HfNi2Si2 [I4/mmm], Mg substituting for Hf, 1 in 5 by DFT-HSE06 => density of states within about 0.4 eV of the Fermi level 0.338 states/eV per atom
Sb6S2Se2Te5 [C2/m], As substitutional on Se, 25% As by r2SCAN+D3(BJ) (remark: doubtful) => lattice constant a 21.31 Å
(101) Sc4ZrNi5 surface [P4/mmm], 9.2 Å film by DFT-r2SCAN => mean distance to the nearest neighbour 2.591 Å, distance between the film's outermost nuclei 8.125 Å, shortest distance between two atoms 2.483 Å
monoclinic Ga2S3 [Cc], Na substitutional on Ga (site 1 of 2), 4.17% Na by SCAN0 => computed widest gap near the Fermi level 3.181 eV, computed gap between filled and empty levels 3.181 eV [expt.: undoped Ga2S3 (Cc): band gap 2.8 eV]
(10-10) MgRh3In2 surface [P-3m1], 7.7 Å film by DFT-HSE06 (remark: doubtful: it includes the strain energy of another functional's geometry) => surface energy 1.9 J/m²
TiPt3Se8 [P-3m1], neutral Ti antisite on the Pt site (site 1 of 2), 36-atom cell by optB88-vdW (remark: doubtful: the average over energy may be far from the value at the Fermi level itself, and can even change the other way) => density of states within about 0.4 eV of the Fermi level 0.367 states/eV per atom
Ti4Ru5Ga [P4/mmm], (110) surface, 4.3 Å film by DFT-r2SCAN => density of states within about 0.2 eV of the Fermi level 1.060 states/eV per atom
W3Si4 [I4/mmm] by BLYP => density of states within about 0.2 eV of the Fermi level 0.186 states/eV per atom
CoO8Cl2 [R-3], atomically thin sheet, 2 layers by PBEsol+DMFT => largest lasting moment of a d shell in the paramagnet 2.863 μB, largest instantaneous moment of a d shell 2.889 μB
hexagonal LiO [P63/mmc], Ge substituting for Li (site 2 of 2), 1 in 16 by TASK => net spin moment of the cell 3 μB, largest spin moment on one atom 0.341 μB
In4AlN2As3 [P1], neutral interstitial N, 30-atom cell, from the pure elements by DFT-PBEsol => defect formation energy 1.7 eV
Fe8Zn [I4/mmm] by HISS => computed band gap 0.0 eV
Pt2CuAl [I4/mmm], neutral vacant Pt site, 32-atom cell by DFT-HSE06 => density of states within about 0.4 eV of the Fermi level 0.199 states/eV per atom
CoPt4Zn [P4/mmm] by PET-OMat-S (machine-learned potential) => volume 15 Å³ per atom
(100) Zr2Ni2In surface [Cmmm], 7.8 Å film by PET-OMat-S (machine-learned potential) => surface energy 1.7 J/m²
La2Pt4ZnGa3 [P-4m2], neutral vacant Ga site (5-fold site), 30-atom cell, from the pure elements by DFT-PBEsol => defect formation energy 2.1 eV
CaAu2Al [P63/mmc], Ni substitutional on Au, 25% Ni by DFT (LDA) => density of states within about 0.4 eV of the Fermi level 0.488 states/eV per atom
MnC6N6H8O2 [C2/m], neutral H vacancy (site 3 of 3), 46-atom cell by DFT-r2SCAN => net spin moment of the cell 11 μB, largest spin moment on one atom 4.385 μB
Ti2WIn [P4/mmm], neutral vacant W site, 32-atom cell by DFT-HSE06 => density of states within about 0.4 eV of the Fermi level 0.477 states/eV per atom
BaSr2Zn, slab model of the (110) surface, about 8 Å thick (on the ordered crystal's own axes) by HSE12s+SOC => work function 2.5 eV
(100) ZrPd2Au surface [I4/mmm], 4.0 Å film by EAM (force field) => surface energy 1.5 J/m²
TiCoNi2Al4 [P4/mmm], Hf substitutional on Ti, 1 in 4 by DFT-HSE06 => density of states within about 0.4 eV of the Fermi level 0.311 states/eV per atom
Zr8Al2C3N3 [P-3m1], neutral C-on-N antisite (site 1 of 2), 48-atom cell, from the pure elements by DFT-PBEsol => defect formation energy 1.7 eV
(10-10) Hf3IrAu2Al3 surface [P-62m], 17.3 Å film by DFT-r2SCAN => work function 3.6 eV
(110) TiMoGe4 surface [F222], 8.5 Å film by DFT-PBEsol (remark: doubtful) => computed band gap 0.0 eV
epsilon-InSe [P-6m2], Rh substitutional on In (site 2 of 2), 1 in 16 by HSE06+D3(BJ) => computed gap between filled and empty levels 0.000 eV
(010) Ge9C surface [Cm], 5.8 Å film by DFT-PBEsol => density of states within about 0.2 eV of the Fermi level 0.315 states/eV per atom
(10-10) Ca3PdAl3Ge2 surface [P-62m], 12.0 Å film by DFT-r2SCAN => work function 3.0 eV
PtAuGa2 [P-3m1], neutral vacant Ga site, 36-atom cell, from the pure elements by DFT-HSE06 (remark: doubtful: it includes the strain energy of another functional's geometry) => defect formation energy 1.5 eV
(100) Ti2PdNi2 surface [P4/mbm], 13.5 Å film by AM05 => density of states within about 0.2 eV of the Fermi level 0.769 states/eV per atom
Au5Cu [P-62m] by DFT-r2SCAN => lattice constant a 4.957 Å, lattice constant c 4.710 Å
SnSSe [R3m], neutral interstitial H atom, 24-atom cell, from the pure elements by SevenNet-0 (machine-learned potential) => defect formation energy -0.1 eV